Relaxed structures from a DFT study of interstitial C near the interface of SiO2 on the polar faces of 4H-SiC (model 3)

They can include metastable forms and reference structures, such as a clean host or a free molecule. Learned potentials proposed many of the starting structures, and made any amorphous part.

A periodic cell (C183H16O124Si238, charge +2), relaxed in HSE06:
561
Lattice="10.6704 11.089 0 -11.524 11.089 0 -0.2774 0.1456 26.3739" pbc="T T T"
C 4.119 4.547 0.582
C 3.682 15.588 0.626
C 2.849 18.574 0.593
C 0.04 0.071 0.747
C 1.955 2.201 0.742
C -0.967 3.034 0.737
C 3.296 7.517 0.696
C -5.591 9.65 0.684
C 5.523 9.68 0.714
C -3.5 11.891 0.676
C 7.614 11.907 0.683
C -6.498 12.632 0.697
C 4.6 12.629 0.723
C -1.396 14.111 0.733
C -4.391 14.875 0.667
C 6.695 14.868 0.697
C 1.155 5.242 0.758
C -1.802 5.984 0.792
C -4.791 6.717 0.776
C 6.312 6.74 0.762
C 0.342 8.185 0.824
C -2.581 8.987 0.816
C 8.515 8.999 0.821
C -8.684 10.424 0.829
C -0.392 11.149 0.764
C 1.534 13.277 0.766
C 0.724 16.319 0.754
C -2.228 17.072 0.794
C -0.092 19.273 0.794
C 2.408 10.418 0.856
Si -7.815 13.849 1.233
Si -1.318 1.285 1.29
Si -2.255 4.258 1.33
Si 2.852 5.749 1.305
Si -6.091 7.946 1.314
Si -6.911 10.893 1.284
Si 4.185 10.91 1.313
Si -1.758 12.365 1.284
Si -4.79 13.131 1.314
Si 6.307 13.134 1.332
Si 3.284 13.851 1.267
Si 0.299 14.596 1.345
Si -2.671 15.346 1.326
Si -5.661 16.097 1.306
Si 5.408 16.083 1.324
Si 2.433 16.837 1.282
Si 0.724 3.511 1.35
Si -0.113 6.469 1.389
Si -3.075 7.215 1.358
Si 5.055 7.982 1.361
Si -0.874 9.457 1.43
Si -3.924 10.19 1.369
Si 7.197 10.213 1.391
Si -0.53 17.557 1.376
Si -3.483 18.314 1.358
Si 1.605 19.756 1.373
Si -1.287 20.549 1.413
Si 2.007 8.695 1.456
Si -9.895 11.645 1.622
Si 1.191 11.651 1.642
C 0.748 3.51 3.235
C -2.245 4.247 3.219
C 2.887 5.741 3.191
C -3.082 7.224 3.237
C -6.09 7.949 3.205
C 5.02 7.958 3.227
C -3.931 10.169 3.238
C -6.928 10.897 3.194
C 4.166 10.898 3.215
C -1.797 12.372 3.203
C 9.307 12.377 3.205
C -4.797 13.123 3.196
C 6.3 13.12 3.212
C -7.8 13.868 3.153
C 3.294 13.857 3.183
C 0.32 14.594 3.234
C -2.67 15.335 3.215
C -5.665 16.083 3.187
C 5.427 16.077 3.207
C 2.455 16.827 3.187
C -3.506 18.317 3.236
C -0.099 6.467 3.263
C 2.038 8.677 3.305
C -0.922 9.434 3.298
C 7.174 10.178 3.253
C -0.524 17.557 3.255
C 1.615 19.764 3.258
C -1.344 20.526 3.285
C -9.907 11.643 3.409
C 1.186 11.638 3.427
Si 2.457 4.007 3.836
Si -3.525 5.483 3.845
Si 4.589 6.225 3.844
Si -5.223 11.394 3.846
Si -3.085 13.607 3.839
Si 8.013 13.608 3.844
Si -6.085 14.355 3.817
Si 5.007 14.354 3.834
Si 2.029 15.099 3.839
Si -3.943 16.574 3.84
Si 4.153 17.313 3.842
Si 0.314 1.802 3.911
Si -0.536 4.743 3.868
Si 1.604 6.949 3.893
Si -1.377 7.704 3.891
Si -4.377 8.44 3.853
Si 6.737 8.447 3.868
Si -7.355 9.177 3.864
Si 3.747 9.184 3.889
Si -2.222 10.661 3.88
Si 8.888 10.664 3.882
Si 5.877 11.398 3.861
Si -8.177 12.146 3.881
Si 2.914 12.148 3.904
Si -0.119 12.892 3.915
Si -0.958 15.834 3.864
Si 1.184 18.042 3.875
Si -1.792 18.795 3.884
Si 0.345 20.983 3.946
Si 0.759 9.9 3.972
C 2.464 4.004 5.731
C -3.52 5.48 5.736
C 4.59 6.222 5.73
C -4.377 8.433 5.742
C 6.727 8.434 5.75
C -5.222 11.388 5.736
C 5.875 11.387 5.747
C -3.087 13.606 5.733
C 8.011 13.605 5.736
C 5.015 14.349 5.726
C -6.08 14.351 5.712
C 2.034 15.094 5.737
C -3.945 16.57 5.731
C 4.159 17.311 5.733
C 0.323 1.792 5.785
C -0.525 4.743 5.755
C 1.612 6.953 5.772
C -1.378 7.7 5.774
C -7.357 9.179 5.755
C 3.742 9.179 5.77
C 0.759 9.907 5.833
C -2.23 10.653 5.767
C 8.873 10.653 5.767
C -8.192 12.141 5.764
C 2.902 12.138 5.782
C -0.108 12.882 5.79
C -0.951 15.834 5.754
C 1.186 18.046 5.764
C -1.801 18.79 5.77
C 0.337 20.995 5.815
Si -4.799 13.115 6.347
Si -5.654 16.076 6.348
Si 0.759 3.516 6.384
Si -2.234 4.246 6.357
Si 2.89 5.723 6.378
Si -0.098 6.467 6.392
Si -3.092 7.205 6.369
Si -6.084 7.941 6.372
Si 5.019 7.94 6.377
Si 2.041 8.673 6.418
Si -0.957 9.42 6.419
Si -3.942 10.152 6.371
Si 7.161 10.154 6.376
Si -6.923 10.898 6.38
Si 4.174 10.9 6.393
Si -9.909 11.646 6.402
Si 1.183 11.649 6.414
Si -1.811 12.378 6.386
Si 9.289 12.378 6.384
Si 6.298 13.116 6.353
Si -7.779 13.866 6.366
Si 3.314 13.868 6.376
Si 0.331 14.608 6.39
Si -2.658 15.336 6.357
Si 5.438 16.077 6.352
Si 2.46 16.815 6.379
Si -0.519 17.558 6.39
Si -3.511 18.293 6.37
Si 1.616 19.762 6.411
Si -1.376 20.508 6.414
C -2.225 4.247 8.233
C -3.084 7.204 8.248
C -4.801 13.107 8.227
C 6.296 13.107 8.231
C -7.787 13.86 8.243
C -2.649 15.337 8.235
C -5.657 16.073 8.229
C 5.436 16.075 8.234
C -3.506 18.291 8.249
C 0.764 3.512 8.267
C 2.887 5.722 8.261
C -0.09 6.475 8.275
C -6.087 7.934 8.258
C 5.014 7.932 8.258
C 2.037 8.674 8.299
C -0.953 9.421 8.304
C -3.939 10.14 8.256
C 7.161 10.14 8.257
C -6.932 10.891 8.259
C 4.165 10.892 8.267
C -9.915 11.642 8.293
C 1.178 11.645 8.302
C -1.806 12.369 8.258
C 9.293 12.368 8.255
C 3.307 13.862 8.253
C 0.337 14.603 8.275
C 2.457 16.814 8.266
C -0.514 17.564 8.277
C 1.611 19.764 8.297
C -1.375 20.508 8.3
Si -3.941 3.752 8.83
Si -4.364 14.84 8.831
Si 2.045 2.28 8.911
Si -0.949 3.002 8.867
Si 4.158 4.485 8.879
Si 1.182 5.236 8.901
Si -1.8 5.978 8.871
Si -4.789 6.712 8.864
Si 6.313 6.71 8.863
Si 3.31 7.437 8.916
Si 0.329 8.196 8.941
Si -2.654 8.915 8.919
Si -5.651 9.656 8.882
Si 5.448 9.656 8.881
Si -8.636 10.4 8.913
Si 2.458 10.402 8.914
Si -0.534 11.147 8.933
Si 10.566 11.146 8.927
Si -3.514 11.87 8.86
Si 7.585 11.87 8.858
Si -6.517 12.623 8.866
Si 4.578 12.626 8.87
Si 1.615 13.372 8.922
Si -1.375 14.091 8.874
Si 3.726 15.578 8.887
Si 0.756 16.328 8.914
Si -2.22 17.067 8.879
Si 2.881 18.527 8.922
Si -0.094 19.284 8.945
Si -3.076 20.003 8.917
C -0.948 2.987 10.742
C -3.936 3.75 10.689
C -1.783 5.978 10.75
C -4.779 6.711 10.739
C -3.519 11.854 10.73
C 7.578 11.853 10.726
C -6.527 12.618 10.748
C 4.567 12.62 10.75
C -4.36 14.839 10.692
C -5.204 17.799 10.737
C -0.112 0.062 10.834
C 1.176 5.236 10.794
C 3.299 7.428 10.82
C -2.64 8.9 10.831
C -5.652 9.645 10.765
C 5.444 9.645 10.761
C -8.639 10.401 10.806
C 2.453 10.402 10.803
C -0.54 11.151 10.842
C -9.475 13.373 10.816
C 1.62 13.374 10.828
C -1.373 14.077 10.751
C -7.374 15.571 10.767
C 3.718 15.575 10.777
C 0.75 16.327 10.811
C -2.203 17.068 10.76
C 2.873 18.518 10.829
C -3.066 19.988 10.827
C 0.336 8.206 10.855
C -0.088 19.296 10.863
Si -2.218 4.241 11.291
Si -5.223 4.982 11.295
Si -4.8 13.106 11.274
Si 6.296 13.105 11.269
Si -2.641 15.332 11.301
Si -5.648 16.07 11.294
Si 0.741 3.51 11.391
Si 2.874 5.692 11.445
Si -0.093 6.471 11.432
Si -3.075 7.153 11.425
Si -6.073 7.914 11.384
Si 5.025 7.913 11.375
Si -3.941 10.134 11.381
Si 7.157 10.132 11.374
Si -6.922 10.886 11.385
Si 4.17 10.886 11.377
Si -9.914 11.644 11.427
Si 1.181 11.645 11.435
Si -1.857 12.379 11.425
Si 9.241 12.377 11.416
Si 0.313 14.602 11.409
Si -3.498 18.243 11.427
Si -9.045 8.693 11.489
Si 2.049 8.693 11.474
Si -0.947 9.435 11.509
Si -7.76 13.862 11.457
Si 3.336 13.866 11.463
Si 2.445 16.788 11.473
Si -0.512 17.565 11.46
Si -1.374 20.524 11.509
C -2.191 4.249 13.112
C -5.24 4.984 13.108
C -4.807 13.082 13.082
C 6.289 13.079 13.078
C -2.614 15.342 13.122
C -5.669 16.075 13.111
C 5.027 7.875 13.248
C 7.14 10.103 13.247
C 0.712 3.512 13.27
C -0.072 6.478 13.341
C -3.068 7.101 13.349
C -6.066 7.876 13.257
C -3.953 10.105 13.256
C -6.901 10.878 13.268
C 4.185 10.874 13.256
C -9.914 11.675 13.309
C 1.185 11.673 13.322
C 9.184 12.388 13.341
C 0.284 14.604 13.29
C 2.864 5.665 13.392
C -9.013 8.72 13.425
C 2.08 8.713 13.41
C -1.912 12.389 13.353
C -7.725 13.867 13.438
C 3.373 13.869 13.441
C 2.437 16.763 13.433
C -0.488 17.576 13.379
C -3.496 18.192 13.351
C -0.937 9.457 13.476
C -1.371 20.549 13.47
Si 5.892 11.412 13.742
Si 0.242 1.79 13.819
Si -2.815 2.65 13.837
Si -0.581 4.751 13.847
Si 4.624 6.135 13.835
Si -4.354 8.346 13.829
Si 6.74 8.345 13.822
Si -5.195 11.419 13.765
Si -0.185 12.882 13.837
Si -3.242 13.745 13.846
Si -3.56 5.26 13.858
Si 3.854 9.152 13.94
Si -8.159 12.107 13.904
Si 2.941 12.112 13.903
Si -5.873 14.387 13.873
Si 5.226 14.387 13.87
Si -1.008 15.848 13.879
Si -3.986 16.352 13.863
Si 4.207 17.222 13.853
Si 2.391 3.909 14.01
Si 1.639 6.973 13.95
Si -1.381 7.676 13.989
Si -7.237 9.156 13.956
Si -2.318 10.658 13.991
Si 8.774 10.661 13.984
Si 1.965 15 14.033
Si 1.223 18.085 14.034
Si -1.81 18.771 14.004
Si -10.29 9.992 14.054
Si 0.815 9.987 14.06
C -3.929 3.726 15.082
C -4.363 14.82 15.087
O 0.103 1.866 15.432
O 6.696 8.235 15.449
O -5.063 11.642 15.381
O 5.983 11.614 15.358
O -0.863 4.822 15.489
O 4.788 5.934 15.459
H -1.383 7.628 15.474
O -4.379 8.237 15.454
O -8.098 11.924 15.527
O 3.021 11.932 15.531
O -0.317 12.934 15.452
O -1.308 15.91 15.512
O 4.426 17.006 15.464
H -1.834 18.742 15.486
O 1.719 7.105 15.595
O -6.858 9.128 15.588
O 4.21 9.12 15.579
O -2.632 10.666 15.629
O 8.438 10.687 15.619
O 2.05 3.652 15.655
O -10.088 10.246 15.7
O 1.053 10.225 15.721
O 1.633 14.712 15.667
O 1.333 18.284 15.674
H -3.929 3.717 16.166
H -4.356 14.813 16.172
Si -3.983 11.086 16.442
Si 7.076 11.089 16.416
Si 1.035 2.637 16.488
Si -5.535 8.722 16.475
Si 5.541 8.728 16.462
Si 0.598 13.728 16.51
Si -9.125 11.249 16.574
Si 2.004 11.261 16.578
Si 4.685 6.044 17.05
Si -0.59 4.83 17.065
Si 1.821 6.685 17.119
Si -1.005 15.961 17.094
Si 4.279 17.117 17.056
Si 1.427 17.847 17.228
O -4.788 9.928 17.263
O 6.282 9.932 17.255
O -9.803 12.538 17.316
O 1.296 12.524 17.331
O 7.385 12.301 17.418
O 0.025 3.408 17.497
O 0.538 5.864 17.534
O 3.148 5.905 17.517
O -5.86 7.504 17.488
O 5.198 7.522 17.487
O -3.604 12.257 17.472
O -0.412 14.508 17.502
O 0.159 16.954 17.507
O 2.748 16.974 17.487
O -8.398 10.526 17.809
O 2.762 10.546 17.828
O -6.061 15.935 17.773
O 5.057 15.912 17.79
O -1.82 5.378 17.986
O -2.204 16.567 18.011
O 1.716 7.932 18.19
O 1.383 18.933 18.428
Si 7.107 12.709 18.926
Si -3.932 12.743 18.951
O -4.519 14.248 18.975
O -0.822 7.741 19.102
O 6.579 14.233 19.052
Si 0.622 8.41 19.208
Si -5.824 15.172 19.171
Si 5.257 15.159 19.198
Si -1.613 6.267 19.324
Si -8.562 10.533 19.415
Si 2.562 10.544 19.422
Si -1.91 17.35 19.424
O -1.036 18.729 19.429
O 4 14.227 19.627
O -7.087 14.257 19.609
O 1.017 9.889 19.669
O 6.017 11.744 19.663
O -5.001 11.764 19.687
O 8.518 12.538 19.703
Si 0.462 19.301 19.72
O -9.979 9.827 19.828
O -2.549 12.713 19.796
O -3.037 6.688 19.887
O -7.308 9.644 19.935
O -3.37 17.76 19.985
O 3.625 9.487 20.065
O -8.515 12.035 20.052
O 2.61 11.991 20.123
O -5.175 5.198 20.332
O -5.571 16.293 20.308
O -1.127 16.254 20.341
O -0.712 5.43 20.404
O 5.828 7.84 20.512
O -5.286 7.873 20.479
Si -4.41 6.555 20.739
Si -7.7 13.255 20.729
Si 3.392 13.27 20.788
Si -4.765 17.616 20.759
Si -6.365 8.947 21.039
C 0.615 7.826 21.146
Si 4.752 8.896 21.082
O 0.911 18.723 21.179
Si -5.264 11.686 21.293
Si 5.823 11.696 21.28
Si 8.623 12.715 21.294
Si -2.506 12.814 21.401
O -1.632 3.158 21.543
O -6.53 12.624 21.649
O -5.532 10.157 21.743
O 5.53 10.16 21.724
O 4.581 12.634 21.687
O -8.614 14.162 21.726
Si -0.799 4.499 21.753
O 2.465 14.135 21.771
O -2.162 14.315 21.84
Si -1.19 15.601 21.812
O 7.168 12.323 21.927
O -7.309 8.129 22.048
O 9.686 11.739 21.996
O -1.417 11.804 22.032
O -3.952 12.337 21.984
O 2.332 16.785 22.099
O 2.715 5.743 22.175
O 0.216 7.808 22.183
O 3.907 8.05 22.197
O -3.988 6.411 22.292
O -4.453 17.433 22.344
Si 2.018 18.365 22.306
O 0.662 4.183 22.359
O 0.235 15.224 22.441
Si 2.246 4.216 22.612
Si 1.834 15.346 22.638
O -1.883 16.71 22.744
O -1.574 5.364 22.841
Si 3.143 6.985 23.076
O 8.782 9.615 23.27
O -2.362 9.705 23.281
Si -2.917 6.012 23.419
Si 9.511 11.055 23.444
Si -3.287 17.069 23.403
Si -1.618 11.13 23.48
O 1.598 18.672 23.876
O 2.026 7.714 24.052
O -11.215 11.068 24.11
O -0.144 11.058 24.14
O 2.701 4.194 24.189
O -2.364 7.317 24.17
O 2.237 15.277 24.219
O -2.97 18.346 24.316
Si -3.008 8.753 24.422
O -3.704 15.921 24.436
Si -3.473 19.844 24.429
O 3.942 6.492 24.536
O 6.433 8.72 24.508
O 8.592 11.894 24.457
O -2.522 12.002 24.484
O -3.536 5.088 24.552
O -4.604 8.592 24.561
O -6.219 15.39 24.583
O -7.102 9.066 24.69
O -5.115 11.062 24.669
O 5.935 11.209 24.707
O -4.543 13.494 24.683
O 6.854 13.614 24.668
O 4.783 15.093 24.655
O 3.968 9.205 24.769
O 3.654 17.451 24.768
Si 3.897 4.819 25.11
Si -7.912 7.7 25.059
Si 3.458 15.875 25.13
Si -5.692 9.643 25.211
Si 5.418 9.771 25.247
Si -3.97 12.093 25.205
Si 7.189 12.146 25.209
Si -4.762 14.982 25.191
Si 6.287 14.993 25.228
Si 3.085 7.969 25.295
Si -10.699 11.502 25.57
Si 0.397 11.47 25.596
O 1.363 1.989 25.717
O 0.982 13.02 25.744
O -2.506 9.395 25.806
O 8.542 9.416 25.805
O 1.726 10.489 25.821
O -9.349 10.576 25.794
H -1.21 3.196 26.014
H 0.82 5.382 26.035
H 6.061 6.911 26.04
H -6.762 12.746 25.973
H 4.321 12.76 25.999
H -1.637 14.278 26.01
H 0.397 16.46 26.03
H -2.045 6.149 26.076
H -5.05 6.854 26.056
H 0.07 8.352 26.102
H -2.471 17.237 26.079
H -0.37 19.428 26.071
